According to rev-vdW-DF2, CH on the (110) surface of molybdenum has a d(C_ads–Mo_surf), shortest of 2.07 angstrom and a C-H bond length of the adsorbed species of 1.10 angstrom.